When a PtSeS/gallium selenide heterobilayer is calculated with r²SCAN+rVV10 with HSE06 band edges (remark: this method failed a lab check: barrier for holes), the hole barrier from the lower sheet into the upper is 0.305 eV.

We ran r²SCAN+rVV10 on the monoclinic HZO(001)/cubic tantalum(100) interface (remark: this method missed its lab check) and found that its static permittivity of the film along the normal is 19.8.

We ran r²SCAN+rVV10 on the cubic aluminum(110)/monoclinic InGa3N4(010) [wurtzite (11-20)] interface (remark: this method failed a lab check: work of separation) and found that its work of separation is 2.06 J/m².

We ran r²SCAN+rVV10 on the tetragonal Ta3B2(100)/tetragonal lanthanum oxytelluride (101) interface and found that its shortest distance across is 1.96 Å and its interface dipole is 2.00 eV.

We ran r²SCAN+rVV10 on the tetragonal Zr9S2(001)/monoclinic scandium tantalate (010) interface and found that its shortest distance across is 2.18 Å and its interface dipole is 0.20 eV.

We ran a dielectric-dependent hybrid + spin-orbit coupling on the β-AlIn0.25Ga0.75O3/β-Ga2O3 heterojunction on β-Ga2O3(001) (remark: this method failed a lab check: barrier for holes) and found that its hole barrier from the first layer into the second is -0.138 eV.

When chromium(110) in contact with yttrium oxide (110) is calculated with r²SCAN+rVV10, the spacing is 1.49 Å.

When the trigonal zirconium ditelluride (0001)/tetragonal Ag2BaGeS4(100) interface is calculated with r²SCAN+rVV10, the shortest distance across is 3.45 Å and the interface dipole is -0.05 eV.

We ran r²SCAN+rVV10 on tungsten(110) in contact with Sc-terminated scandium diboride (0001) and found that its work of separation is 4.06 J/m², its work of adhesion (at most twice the metal's surface energy) is 4.06 J/m², its contact angle is 88 degrees and its spacing is 2.53 Å.

When an orthorhombic strontium metavanadate (001)/tetragonal lithium cyanamide (101) junction is calculated with r²SCAN+rVV10 with HSE06 band edges, the valence offset (film less substrate) is -2.76 eV and the conduction offset (film less substrate) is -3.48 eV.

When crystalline W3Ta on amorphous ZrO2 with 7 O/nm² between them is calculated with DFT (r2SCAN) (remark: a learned potential made the glass), the work function of the parted electrode is 5.555 eV and the unrelaxed work of separation is 2.748 J/m².

When ML germanium selenide on a Pt3Sn(111) electrode is calculated with r²SCAN+rVV10 with HSE06 band edges (remark: the sheet didn't stay whole; this method failed a lab check: a barrier's change between two contacts, against spectra), the electron barrier is 1.227 eV and the hole barrier is 0.643 eV.

When the lanthanum scandate/Ba0.5Pb0.5Hf0.75Ti0.25O3 heterojunction on PrScO3(001) is calculated with a dielectric-dependent hybrid + spin-orbit coupling, the hole barrier from the first layer into the second is -0.601 eV, the theoretical first layer's gap is 6.182 eV and the theoretical second layer's gap is 3.696 eV.

We ran r²SCAN+rVV10 with HSE06 band edges on cubic gallium antimonide (110) with a hexagonal nickel arsenide (10-10) overlayer (remark: this method failed a lab check: a barrier's change between two metals on one substrate) and found that its electron barrier is 0.58 eV and its hole barrier is 0.03 eV.

We ran r²SCAN+rVV10 with HSE06 band edges on P-3m1 HfS2(0001) on Fm-3m LiI(111) and found that its valence offset (film less substrate) is -1.36 eV and its conduction offset (film less substrate) is -4.48 eV.

When ML molybdenum ditelluride on an antimony(0001) electrode is calculated with r²SCAN+rVV10, the unrelaxed work of separation is 0.263 J/m², the spacing is 3.651 Å, the work function of the contact is 4.137 eV and the change of vacuum level on adding the sheet is -0.088 eV.